Calculated properties

When the point defect V_{Ag}× (site 1 of 3) in Sc₆IrAg₅ intermetallic (C2/m) (supercell size: 36 atoms, reference: pure elements) is calculated with hybrid DFT (HSE06) (remark: doubtful: it includes the strain energy of another functional's geometry), the formation energy is 0.99 eV.
When the point defect V_{Al}× (site 1 of 2) in IrCoNi₂Al₄ intermetallic (I4mm) (supercell size: 32 atoms, reference: pure elements) is calculated with hybrid DFT (HSE06) (remark: doubtful: it includes the strain energy of another functional's geometry), the formation energy is 2.70 eV.